Sn3TeSe6 [P2_1/m]
functional: r2SCAN+rVV10
number of electrons in occupied 4p states per Se atom: 4.4
EF-referenced center of mass of the occupied Se 4p partial DOS: -2.85 eV